DFT results

La-substituted m-phase HfO<sub>2</sub> (P21/c) with a La cation fraction of 6.25% and a compensating O-vacancy fraction of 1.56%, clamped to the polar phase's (001) plane at -1% biaxial strain, in its own lowest orientation, one quasi-random Hf30La2O63 cell by HSE06 on r2SCAN+rVV10 geometries (remark: not checked against measurements) → energy of the highest filled state with respect to the polar Pca2_1 film's, with the anions as the alignment reference -0.03 eV, conduction-band offset relative to the polar Pca21 film (anion-aligned) 0.08 eV
HfO<sub>2</sub> (polar orthorhombic Pca2₁) doped with Sc on 6.25% of the cation sublattice and charge-balanced by vacancies on 1.56% of O sites, clamped to the polar phase's (001) plane at 0% biaxial strain, in its own lowest orientation, one quasi-random Hf30Sc2O63 cell by HSE06 on r2SCAN+rVV10 geometries (remark: not checked against measurements) → energy of the highest filled state with respect to the polar Pca2_1 film's, with the anions as the alignment reference 0.00 eV, conduction-band offset relative to the polar Pca21 film (anion-aligned) 0.00 eV
centrosymmetric orthorhombic (Pbcn) HfO<sub>2</sub> with Ce dopants on 12.5% of the metal sites, clamped to the polar phase's (111) plane at +2% biaxial strain, in its own lowest orientation, one quasi-random Hf28Ce4O64 cell by HSE06 on r2SCAN+rVV10 geometries (remark: not checked against measurements) → energy of the highest filled state with respect to the polar Pca2_1 film's, with the anions as the alignment reference -0.24 eV, conduction-band offset relative to the polar Pca21 film (anion-aligned) -0.11 eV
Er-substituted m-phase ZrO<sub>2</sub> (P21/c) with an Er cation fraction of 6.25% and a compensating O-vacancy fraction of 1.56%, clamped to the polar phase's (111) plane at +2% biaxial strain, in its own lowest orientation, one quasi-random Zr30Er2O63 cell by HSE06 on r2SCAN+rVV10 geometries (remark: not checked against measurements; 4f levels left out) → energy of the highest filled state with respect to the polar Pca2_1 film's, with the anions as the alignment reference -0.20 eV, conduction-band offset relative to the polar Pca21 film (anion-aligned) 0.01 eV
vacancy-containing Hf<sub>0.5</sub>Zr<sub>0.5</sub>O<sub>2</sub>, antipolar o-phase (Pbca), 1.56% of O lattice sites unoccupied without compensation, clamped to the polar phase's (001) plane at +2% biaxial strain, in its own lowest orientation, one quasi-random Hf16Zr16O63 cell by HSE06 on r2SCAN+rVV10 geometries (remark: not checked against measurements) → energy of the highest filled state with respect to the polar Pca2_1 film's, with the anions as the alignment reference -0.07 eV, conduction-band offset relative to the polar Pca21 film (anion-aligned) -0.07 eV